rev-vdW-DF2 predicts that the (11-20) surface of KLi2As (space group R-3m) (11.0 Å film) has an ionization potential of 3.9 eV.
r2SCAN+D3(BJ)-ATM+SOC gives Se substituting for At in Ca2AgO6At (space group R3) (1 in 4) (remark: doubtful: it includes the strain energy of another functional's geometry) a substitution energy of -1.7 eV.
r2SCAN+D3(BJ)-ATM+SOC gives BaCu2GaS4 (space group I-42m) a D(E) averaged from about 0.2 eV below to about 0.2 eV above E_F of 0.481 states/eV per atom.
r2SCAN predicts that a neutral thallium vacancy defect (6-fold site) in Fr2Tl3I5 (space group C2/m) (30-atom cell, from the pure elements) has an energy of formation of 2.2 eV.
PET-OMat-S (machine-learned potential) gives a neutral Ge vacancy in CuCrGeS4 (space group C2/m) (28-atom cell, from the pure elements) an energy of formation of 2.8 eV.
AM05 gives the neutral hydrogen interstitial in potassium dichloroiodate (space group R-3m) (28-atom cell, from the pure elements) (remark: doubtful: it includes the strain energy of another functional's geometry) an energy of formation of 0.5 eV.
r2SCAN predicts that Cs2PtHgBr6 (100) (space group I4/mmm) (11.7 Å film) has a calculated electronic band gap of 1.3 eV.
r2SCAN gives the (10-11) surface of hexagonal La2O3 (space group P-3m1) (11.8 Å film) an ionization potential of 2.2 eV.
HSE06 gives iron substituting for germanium in alpha-cristobalite germania (space group P41212) (1 in 8) (remark: doubtful: it includes the strain energy of another functional's geometry) a substitution energy of 2.7 eV.
HSE06 gives Sc2V3O8 (100) (space group C2/m) (9.9 Å film) a calculated electronic band gap of 1.5 eV.
MACE-MPA-0 (machine-learned potential) gives Ti3RuZn2 (space group P4/mmm) an atomic volume of 15 Å^3/atom.
r2SCAN predicts that mercury substituting for gallium (site 2 of 6) in a sheet of Ga6Te5Se (1 in 18) has a total magnetic moment per cell of 1 Bohr magnetons and a largest atomic spin magnetic moment of 0.127 Bohr magnetons.
HSE06 predicts that gadolinium substituting for titanium (6-fold site) in Ti3C2Si (space group P63/mmc) (1 in 24) has a D(E) averaged from about 0.4 eV below to about 0.4 eV above E_F of 0.251 states/eV per atom, a near-E_F spin polarization of -0.14 %, a total magnetic moment per cell of 7.275 Bohr magnetons and a largest atomic spin magnetic moment of 6.924 Bohr magnetons.
HSE06 predicts that SnTaNbO6 (space group Cm) has a calculated electronic band gap of 3.3 eV.
PBEsol gives a two-dimensional (2D) nanosheet of ordered Hf0.5Zr0.5S2 an E_vac − E_CBM of 5.3 eV.
r2SCAN predicts that Sn substituting for Ga (next to 4 N) in Ga3Al2N4P (space group Cm) (1 in 9) has a substitution energy of 2.9 eV.